compound & functional & remark & nearest-neighbour Hf_ads–N_surf distance [Å] & nearest-neighbor distance from adsorbate Hf to surface Hf [Å] & nearest-neighbour F_ads–Hf_surf distance [Å] & nearest-neighbour N_ads–Hf_surf distance [Å] & max. Hf-F bond length (adsorbate) [Å] & intra-adsorbate F–H bond length [Å] \\
\hline
Hf(HF)NF(ads) on HfN(100) with Hf/N termination & rev-vdW-DF2 & some starts fell apart, so it may be short-lived & 2.13 & 2.99 & 2.17 & 1.96 & 2.45 & 1.00 \\